First-principles data

HSE predicts that Cr2S3 [R-3c] has a calculated energy band gap of 1.49 eV. As measured, Cr2S3 (phase not stated) has a band gap of 0.9 eV.
HSE predicts that HgSb2Se4 [C2/m] has a calculated energy band gap of 1.18 eV.
r²SCAN gives RbNaO2 [Pnma] a calculated energy band gap of 2.72 eV.
r2SCAN+rVV10 predicts that LaC9 [C2/m, monoclinic] (spin polarisation off) has a calculated energy band gap of 0.00 eV.
GGA-PBE gives Li2PSe3 [P-31m, trigonal] a calculated energy band gap of 1.29 eV.
G0W0 with spin-orbit coupling predicts that PbHg2F4 [P4/nmm] has a calculated energy band gap of 3.82 eV.
HSE predicts that PbLuCuSe3 [Cmcm, orthorhombic] has a calculated energy band gap of 1.83 eV.
HSE gives YInN2 [Pna21] a calculated energy band gap of 2.54 eV.